| formula | system | functional | remark | result |
|---|---|---|---|---|
| fluorinated m-HfO<sub>2</sub>(-111) with 18.3 F/nm² | reaction Hf(CH3CN)* + 4 F* → Hf vacancy + HfF4(CH3CN)(g) at a top Hf atom (originally bonded to 6 F; already out on the surface, 6.3 Å from its lattice site), rebuilt surface, 1.31 nm² simulation cell | r²SCAN+rVV10 | not checked against measurements; the surface has many rebuilt forms, and lower ones may exist; the surface is metastable, as it has a lower form | energy to desorb the etch product 3.10 eV |
| non-crystalline In<sub>2</sub>O<sub>3</sub> | In atom (bonded to 5 O at 2.06 to 2.20 Å), quenched, defect-free, sample ID 7 | HSE06 on r²SCAN geometries | such values missed their lab check, which had only other elements; a learned potential made the glass | ¹¹⁵In nuclear quadrupole coupling constant (C_Q) 192 MHz |